Simulation summary

| Compound | Symmetry | Case | Theory | Electron work function [eV] |
|---|---|---|---|---|
| orthorhombic NiMnGe | Pnma, No. 62 | (001) slab, 10.5 Å slab | PBEsol | 4.44 |